{"compound": "amorphous form of InGaZnO4", "system": "O atom (bonded to 1 Ga and 2 Zn; 3.92 Å from the defect) at an O vacancy holding one H (charge -1; as H on metal; the missing O was bonded to 2 In and 1 Zn; nearest metals In at 1.9 Å, Zn at 2.2 Å, In at 2.2 Å, Ga at 3.3 Å and Ga at 3.6 Å)", "method": "DFT-r2SCAN", "remark": "such values missed their lab check; a learned potential made the glass; it may ionize in a larger cell; metals trap two of the electrons, and in HSE06 such forms are almost never as stable as charge +1; includes a lasting rearrangement of the glass", "electric quadrupole coupling constant C_Q of the O-17 nucleus [MHz]": 4.72, "electric field gradient asymmetry parameter": 0.30}